Calculated properties

1. V2Se5 (Pmmn): HSE06+D3(BJ) electron effective mass 0.84 electron masses
2. C₅H₉Cl₄Hg₂NO₂ (P1): HSE06+D3 electron effective mass 1.01 electron masses
3. Sc₅YGaN₇ (R3m): r2SCAN meta-GGA electron effective mass 0.31 electron masses
4. silica (P6₃22), -1.6% uniaxial deformation along [0001]: r2SCAN+D4 electron effective mass 0.57 electron masses; vs observed: SiO2 (amorphous): electron mass 0.5 m_e (film, tunnelling effective mass, thermally grown thin oxide, Fowler-Nordheim tunnelling)